Calculated properties

r2SCAN+rVV10 run on La6GeP2Se3 (space group C2/m) finished: E_f = -1.98 eV atom⁻¹
r2SCAN+rVV10 run on CsThSe₂F (space group P2₁/m) finished: E_f = -2.52 eV atom⁻¹